DFT results

OH-terminated amorphous SiO2 (4.1 OH nm⁻²), reaction O-H* + RuO4 → O-RuO3(OH)* at a full inhibitor layer of benzotriazole (bound by benzotriazole + OH* → C6H4N3* + H2O; 2.1 per nm²), less one molecule per cell,, lateral cell area: 1.45 nm² by optB88-vdW//r2SCAN+rVV10 (remark: not checked against measurements; one patch of a glass that a learned potential made; the reference layer relaxed to a lower form; the slab has a lower form) -> transition-state energy (relative to the separated reactants) 0.73 eV, activation barrier (from the adsorbed state) 1.31 eV, shift of the transition-state energy by the inhibitor (inhibited less uninhibited surface, each at its best site) 0.20 eV, reaction energy (from the separated reactants to the adsorbed products) 0.52 eV
bare Ru(0001), reaction HfCl4 → HfCl3* + Cl* at a full inhibitor layer of CF3COOH (bound by CF3COOH → C2O2F3* + ½ H2; 6.3 per nm²), 1.57 nm² cell by rev-vdW-DF2//r2SCAN+rVV10 (remark: not checked against measurements; the inhibitors move aside, over an unknown barrier) -> transition-state energy (relative to the separated reactants) 2.31 eV, activation barrier (from the adsorbed state) 2.57 eV, shift of the transition-state energy by the inhibitor (inhibited less uninhibited surface, each at its best site) 4.63 eV, reaction energy (from the separated reactants to the adsorbed products) -0.23 eV
vitreous Al2O3, reaction Al-O + H2S → Al-SH + H-O of one molecule with one Al-O bond, attack on Al bonded to 4 O, cleaving one typical 1.75 Å bond to O that links 3 Al, at 123° and 132° to that bond by r2SCAN on r2SCAN+rVV10 geometries (remark: barely checked against measurements; a learned potential made the glass; other bonds change too; probably about 0.2 eV too low, to judge by coupled cluster on molecules; the search is unsure in glasses with a metal; the attacked bond doesn't fully break) -> transition-state energy (relative to the free gas and the empty glass) 4.65 eV
bare W(110), reaction [C4H10N]* + MoCl5 → Cl* + [C4H10N]MoCl4* at a full inhibitor layer of butylamine (bound by BuNH2 → C4H10N* + ½ H2; 6.1 per nm²), less one molecule per cell,, 1.48 nm² cell by r2SCAN+rVV10 (remark: not checked against measurements; the top may be a constrained point on the way into the layer) -> transition-state energy (relative to the separated reactants) -1.22 eV
amorphous Si3N4 with 4.3 NH2 and 4.3 NH per nm², reaction [C6H5S]* + HfCl4 → Cl* + [C6H5S]HfCl3 at a full inhibitor layer of benzenethiol (bound by PhSH + NH2* → C6H5S* + NH3; 3.4 per nm²), less one molecule per cell,, 1.16 nm² cell by r2SCAN+rVV10 (remark: not checked against measurements; an unconfirmed saddle; its edge-sharing tetrahedra may be unusually reactive; one patch of a glass that a learned potential made; the slab has a lower form) -> transition-state energy (relative to the separated reactants) 0.52 eV, activation barrier (from the adsorbed state) 1.88 eV